Hf2Nb2Mo2C5 (Cm) by r2SCAN meta-GGA → average volume per atom 12.3 Å^3/atom
Pb3Zr2TiO9 (Pm, no. 6), -2% biaxial strain in the (001) plane by DFT (PBEsol) → average volume per atom 13.7 Å^3/atom
RuFe3Si4 (R3, no. 146) by DFT (PBE) → average volume per atom 11.6 Å^3/atom
HfNbCN (R3m, no. 160) by MACE-MPA-0 (machine-learned potential) → average volume per atom 11.5 Å^3/atom
GeSn2C3 (P3m1, no. 156), at 2 GPa by DFT-LDA → average volume per atom 14.1 Å^3/atom
ordered Ge0.2Si0.8 (R-3m, no. 166) by PET-OMAD-S (machine-learned potential) → average volume per atom 20.5 Å^3/atom
ordered RuGe0.75Si0.25 (R3, no. 146), +1% biaxial strain in the (11-20) plane by DFT (PBE) → average volume per atom 14.5 Å^3/atom
ordered CuIn0.5Al0.5O2 (C2/m, no. 12) by DFT (PBEsol) → average volume per atom 11.8 Å^3/atom
Sc4In2AlN7 (R3m), -0.75% uniaxial strain along [0001] by DFT (PBE) → average volume per atom 11.5 Å^3/atom
In3AsSb2 (I-4m2, no. 119), +1.5% biaxial strain in the (100) plane by MACE-MPA-0 (machine-learned potential) → average volume per atom 34.6 Å^3/atom
ordered As2S2Te0.5Se0.5 (Imm2, no. 44) by DFT-LDA (remark: doubtful: it relaxed to a cell whose proportions differ from the given one's by over 8%) → average volume per atom 23.5 Å^3/atom
ZrTaCSi (R3m, no. 160) by DFT (PBE) → average volume per atom 15.1 Å^3/atom